DFT results

hafnium rhodium nickel boride Hf3Rh3Ni2B (space group P-62m), neutral boron-on-nickel antisite (BNi), supercell size: 27 atoms, reference: pure elements | hybrid DFT (HSE06) (remark: doubtful: it includes the strain energy of another functional's geometry) | formation enthalpy 0.84 eV
ScHfPt intermetallic (space group Pnma), neutral interstitial oxygen (O_i), supercell size: 24 atoms, reference: pure elements | DFT (PBEsol) | formation enthalpy -3.65 eV
Sn2Pt3S3Se7 (space group P3m1), neutral sulfur-on-selenium antisite (SSe) (site 3 of 7), supercell size: 45 atoms, reference: pure elements | PET-MAD-S 1.6 (machine-learned potential) (remark: doubtful: it includes the strain energy of another functional's geometry) | formation enthalpy -0.25 eV
strontium iridium gallium silicide Sr2Ir2GaSi (space group P4mm), neutral iridium-on-gallium antisite (IrGa), supercell size: 24 atoms, reference: pure elements | hybrid DFT (HSE06) (remark: doubtful: it includes the strain energy of another functional's geometry) | formation enthalpy 1.99 eV